First-principles data

With DFT-r2SCAN, we obtain for AlGaO4Si (#33) a theoretical density of 3.11 g/cm³ and a cohesive energy (E_coh) of 5.82 eV atom⁻¹. With DD-RSH-CAM, we obtain for magnesium phosphide (Mg3P2) (#224) a computed band-gap energy of 1.98 eV. In experiments on Mg3P2 (Ia-3), the band gap is 1.6 eV (approximate value). With DFT-r2SCAN, we obtain for cobalt silicide (Co11Si28) (#166) a shear modulus of 70 GPa and an E-modulus of 184 GPa. Calculations on the B2Ba2O6Sr (20-1) surface (#15) with DFT-r2SCAN yield a surface energy σ of 0.51 J m⁻². Calculations on AgCuZnGaS4 (I-4) with r2SCAN+rVV10 yield a difference in reflectivity between polarization directions at a wavelength of 1064 nm of 51 points. With r2SCAN+rVV10, we obtain for KPOF5 (P-1) a theoretical density of 2.92 g/cm³, a decomposition energy ΔEd (compound minus competing phases) of 106 meV per atom and a cohesive energy (E_coh) of 4.18 eV atom⁻¹. With r2SCAN+rVV10, we obtain for the BCdNaS3 (11-2) surface (#9) a surface energy σ of 0.51 J m⁻². With DFT-r2SCAN, we obtain for As6CrSi12 (#148) a net magnetization of 0.00 μ_B/atom. Calculations on NiAs-type MgSe (#194) with DD-r2SCANH with spin-orbit coupling yield a computed band-gap energy of 3.92 eV. In experiments on MgSe (zincblende, F-43m), the band gap is 4.0 eV. With isotropic Eliashberg theory in r2SCAN, we obtain for Mg6B2N (P-6m2) (spin-orbit: if heavy) a superconducting Tc within the isotropic approximation to Eliashberg theory of 0.0 K. Calculations on CdCu2GeSe3Te (#8) with DFT-HSE06 yield a computed band-gap energy of 0.79 eV. With phonons at Γ and the response to a field (r2SCAN+rVV10), we obtain for gallium telluride (Ga2Te5) (#87) (temperature: 600, bands: hse06, carriers: electrons, doping: 19) a static relative permittivity supplied to AMSET of 22.0 and an effective POP energy of 19 meV. Calculations on yttrium zirconium nitride (YZrN2) (#194) with r2SCAN+rVV10 yield a bulk modulus B of 214 GPa. Calculations on ZnGeAs2 (P-4m2) with G0W0 from HSE06 with spin-orbit coupling yield a signed inversion gap at the G0W0 level (negative when bands are inverted) of 0.46 eV and a G0W0 class margin of 0.46 eV. With DFT-r2SCAN, we obtain for Al3Cr3Cu2Mn2Si8 (#123) a net magnetization of 0.00 μ_B/atom. Calculations on Bi2Te3 (P-3m1) (temperature: 600, bands: hse06, carriers: holes, doping: 19) with strained cells' levels (r2SCAN, without spin-orbit coupling) yield a hole deformation potential Ξh of 4.1 eV.